Simulation summary

At the DFT (PBE) level, Zr2HfSiO8 (space group I-4) shows a ΔH_f of -3.22 eV per atom. At the r²SCAN+D3(BJ) level, Ga₂TeSe (space group R3m) (remark: doubtful: it includes the strain energy of another functional's geometry) shows a ΔH_f of -0.51 eV per atom.